Simulation summary

compound  case  method  remark  result
anosovite-type tritantalum pentanitride  C_N defect, substitutional on Wyckoff letter c (multiplicity 4), tantalum coordination number 4, mean neighbour distance 2.14 Å  r²SCAN with HSE06 band edges  a lower state may be missing; a further charge may be stable; a charge may not be stable; this method missed its lab check  q_max (stable charge states) 5 e; lower limit of the stable charge states -1 e
amorphous InGaZnO4 of low density (4.75 g/cm³)  metal with a share of the trapped electrons at an O vacancy holding one H (charge -1; with two electrons trapped on metals)  LAK ΔSCF on r²SCAN geometries  not checked against measurements; a learned potential made the glass; without the cell's charged background, about 0.2 eV higher per unit of positive charge; some sites may ionize in a larger cell; some sites aren't minima in HSE06; some sites include a lasting rearrangement of the glass; most sites are probably less stable than at charge +1  mean In 3d core-level binding-energy shift over 26 In sites (relative to the In mean in the defect-free film) -0.56 eV; lowest shift in In 3d core-electron binding energy (ΔCEBE) among 26 indium sites, measured from the indium mean in the defect-free film -1.24 eV; In 3d core-level binding energy shift relative to the In average in the defect-free film (maximum over 26 sites where the atom is In) 0.21 eV; In 3d XPS binding-energy shift from the element's average in the defect-free film (mean over the 5 sites 2-fold coordinated by O) -0.21 eV; In 3d XPS binding-energy shift from the element's average in the defect-free film (mean over the 9 sites 3-fold coordinated by O) -0.60 eV; In 3d XPS binding-energy shift from the element's average in the defect-free film (mean over the 11 sites 4-fold coordinated by O) -0.71 eV
amorphous In-Ga-Zn-O (In:Ga:Zn = 10:1:1)  In atom (neighbours O at 2.08, 2.15, 2.16 and 2.18 Å; nearest metal In at 2.99 Å; 2.9 Å from the defect) with the most spin in its sphere at an O vacancy holding one H (charge 0; as H on metal; the missing O was bonded to 4 In; nearest metals In at 1.9 Å, In at 2.3 Å, Zn at 2.6 Å, In at 2.8 Å and In at 2.9 Å)  LAK on r²SCAN geometries  a learned potential made the glass; it may ionize in a larger cell; this form is never the stable one in HSE06  site-projected s spin magnetisation (PAW sphere) 0.097 electrons; np↑ − np↓ within the atomic PAW sphere 0.086 electrons; d-orbital spin population in the atom's PAW sphere 0.007 electrons
an intermediate of the gas-phase ligand exchange Nb((CH3)3CN)(N(CH3)2)3 + AlH3 → NbH((CH3)3CN)(N(CH3)2)2 + AlH2(N(CH3)2)  singlet, with both the old and the new bonds  r²SCAN-D4//ωB97X-D3(BJ)  not checked against measurements  ΔH_298 with respect to the isolated reactants -166.3 kJ/mol
threefold-coordinated N with a dangling bond (bonded to three Ga) near SiO2/GaN interfaces on polar GaN faces  0.9 Å into the GaN from interface 2, the N face, (000-1), of GaN against SiO2, total charge 0, reaction: N• + H2 → N-H + H  LC-ωPBE  one path at one site in one model; not checked against measurements  initial-state energy relative to the isolated neutral dangling bond and gas-phase H2 0.04 eV; final-state energy relative to the isolated neutral dangling bond and gas-phase H2 -0.51 eV; reaction energy at infinite separation of reactants and products -0.54 eV
amorphous SiO2 with 4.1 OH per nm²  tetrakis(dimethylamido)hafnium adsorbed on a full inhibitor layer of acetic acid (bound by AcOH + OH* → C2H3O2* + H2O; 3.4 per nm²), less one molecule per cell,, 1.45 nm² cell  HSE06-D3(BJ)//r²SCAN+rVV10  not checked against measurements; one patch of a glass that a learned potential made; the slab has a lower form  energy change on adsorption of the intact molecule (negative if bound) -0.89 eV
third transition state in the aqueous cleavage of the Si-O bond of SiF3-OGe(OH)3 (a cluster model of SiGe's oxide) by H3PO4  3 further explicit waters, etchant at 1 mol/L, associative path; at this point: H transfer  ωB97M-V/SMD//B3LYP-D4  -  Wiberg bond index of the Si–O bond to the leaving group 0.47; net atomic charge of the silicon centre from intrinsic atomic orbitals 1.96 e; IAO charge on the leaving O -0.87 e
freestanding ZrO2 membrane with (010) faces and 3 cation layers, derived from the polar oIII polymorph (Pca2_1)  bulk polarization along c, pristine surfaces  HSE06 on r²SCAN+rVV10 geometries  not checked against measurements; it may have no barrier to the lower form; only metastable  specific surface energy (mean of both faces) 2.01 J/m^2; energy difference E − Em (m: bulk monoclinic P21/c phase) 1182.5 meV per cation; abs. face-to-face vacuum-level offset 0.35 eV
sinoite (disilicon dinitride oxide)  Sn_Si defect  G0W0 from r²SCAN + r²SCAN relaxation energies  the host's gap may be too narrow; not converged with the cell's size; not checked against measurements  E(0/−2) - E_VBM 5.28 eV
pristine TiN(100)  tricarbonyl(trimethylenemethane)ruthenium adsorbed on a full inhibitor layer of N,N-dimethylaniline (bound by PhNMe2 → C8H10N* + ½ H2; 2.2 per nm²), 10 Pa gas pressure, 1.78 nm² cell  transition-state theory on optB88-vdW//r²SCAN+rVV10  not checked against measurements; its electronic state is in doubt; with estimated vibrations  log10 of the fractional coverage of physisorbed or chemisorbed intact molecules in equilibrium with the gas at 250 °C, not counting reactions -7.8
the gas-phase dissociative electron attachment e⁻ + MnCl(CO)4 → Mn(CO)4⁻ + Cl  -  ωB97M-V//ωB97X-D3(BJ)  not checked against measurements; far from the other functionals; the double hybrid and the other functionals disagree  thermochemical onset at 0 K 2.08 eV
fluorine transfer from adsorbed Ta(NH2)F2 to the N-terminated ε-TaN(10-11) surface to form adsorbed Ta(NH2)F  -  rev-vdW-DF2  this method puts whole depositions too far uphill  reaction energy E_rxn, non-interacting separate adsorbates -0.34 eV